First-principles data

Pca2_1 ZrO$_{2}$ (001) slab in vacuum (6 cation layers), c as the polar axis, (1×2) cell, adsorbates: 2 OH⁻ (positive face) and 2 H⁺ (negative face), defects per 53 Å² cell: 1 Ca_Zr and 1 V_O, dopant site: outermost cation layer at the positive polar face by LDA on r2SCAN+rVV10 geometries (remark: not checked against measurements; the doped film is only metastable) -> solution energy (taking up rock-salt CaO and giving off monoclinic ZrO2) -0.463 eV per Ca